DFT (r2SCAN) run on amorphous oxide with a metal composition of In:Ga:Zn = 2:1:1, 18 Zn atoms, sample 7, generated by quenching, no defect introduced (remark: not checked against measurements; a learned potential made the glass) finished: mean Zn 1s core-level binding-energy shift in the initial-state approximation for the 14 sites bonded to 4 O, with respect to the mean of all Zn sites = -0.05 eV, mean Zn 1s core-level binding-energy shift in the initial-state approximation for the 3 sites bonded to 5 O, with respect to the mean of all Zn sites = 0.00 eV
DFT (r2SCAN) run on amorphous oxide with a metal composition of In:Ga:Zn = 1:1:2, 36 Zn atoms, sample 3, generated by quenching, no defect introduced (remark: not checked against measurements; a learned potential made the glass) finished: mean Zn 1s core-level binding-energy shift in the initial-state approximation for the 28 sites bonded to 4 O, with respect to the mean of all Zn sites = 0.02 eV, mean Zn 1s core-level binding-energy shift in the initial-state approximation for the 7 sites bonded to 5 O, with respect to the mean of all Zn sites = -0.02 eV
DFT (r2SCAN) run on amorphous In-Ga-Zn oxide (In:Ga:Zn = 2:2:1), 14 Zn atoms, defect-free, quenched sample 2 (remark: not checked against measurements; a learned potential made the glass) finished: mean Zn 1s core-level binding-energy shift in the initial-state approximation for the 11 sites bonded to 4 O, with respect to the mean of all Zn sites = -0.08 eV, mean Zn 1s core-level binding-energy shift in the initial-state approximation for the 3 sites bonded to 5 O, with respect to the mean of all Zn sites = 0.28 eV
DFT (r2SCAN) run on a-InGaZnO4 cooled at a rate of 3 × 10¹² K/s, 24 Zn atoms, sample 1, generated by quenching, no defect introduced (remark: not checked against measurements; a learned potential made the glass) finished: mean Zn 1s core-level binding-energy shift in the initial-state approximation for the 18 sites bonded to 4 O, with respect to the mean of all Zn sites = 0.05 eV, mean Zn 1s core-level binding-energy shift in the initial-state approximation for the 6 sites bonded to 5 O, with respect to the mean of all Zn sites = -0.16 eV
DFT (r2SCAN) run on amorphous oxide with a metal composition of In:Ga:Zn = 1:2:1, 18 Zn atoms, sample 4, generated by quenching, no defect introduced (remark: not checked against measurements; a learned potential made the glass) finished: mean Zn 1s core-level binding-energy shift in the initial-state approximation for the 17 sites bonded to 4 O, with respect to the mean of all Zn sites = 0.03 eV